Calculated properties

Q: What does DD-r2SCANH give for Ag2CdZrS4 (I-42m, No. 121) ((100)-plane biaxial strain: -1.5%)?
A: The calculated smallest direct gap is 2.879 eV.

Q: What does HSE06 hybrid DFT give for YIn4GaN6 (C2/m, No. 12)?
A: The calculated smallest direct gap is 1.126 eV.

Q: What does HSEsol give for ZnAlSiN3 (P2_1, No. 4)?
A: The calculated smallest direct gap is 5.345 eV, the hole mass (harmonic mean over directions) is 1.083 m_e, the shear modulus (Hill average) is 128.4 GPa, the Young's modulus (Hill average) is 322.5 GPa, the Poisson's ratio (Hill average) is 0.256 and the longitudinal speed of sound in a polycrystal is 9.413 km/s.

Task: estimate the r2SCAN meta-GGA result for LiSn2I5 (C2, No. 5).
Answer: calculated smallest direct gap 1.610 eV

Q: What does TASK give for Pb3ZnSTe2Se (Pm, No. 6)?
A: The calculated smallest direct gap is 1.755 eV.

Q: What does PBE0 give for Pb2SbBr (R-3m, No. 166) (remark: doubtful: the run may have ended in a false, metastable or unconverged electronic or spin state)?
A: The calculated smallest direct gap is 0.209 eV.

Task: estimate the HSE06 hybrid DFT result for In3AlPAs3 (P3m1, No. 156).
Answer: calculated smallest direct gap 0.919 eV

Task: estimate the B1WC result for PbMg2ZnSe4 (Pm).
Answer: calculated smallest direct gap 2.386 eV

Task: estimate the DFT (PBEsol) result for KCdSb (P6_3/mmc, No. 194) (remark: doubtful: the gap is so narrow that the bands may be crossed or inverted).
Answer: calculated smallest direct gap 0.131 eV

Q: What does HSE06 hybrid DFT give for double perovskite MgLa2GeO6 (under an applied pressure of 10 GPa)?
A: The calculated smallest direct gap is 6.155 eV.

Q: What does r2SCAN+rVV10 give for Cu4Zn2SiGeS8 (Pm)?
A: The calculated smallest direct gap is 1.207 eV.

Q: What does HSE06 hybrid DFT give for Pb5SnS5Te (P3m1, No. 156) ((11-20)-plane biaxial strain: -1%)?
A: The calculated smallest direct gap is 0.716 eV.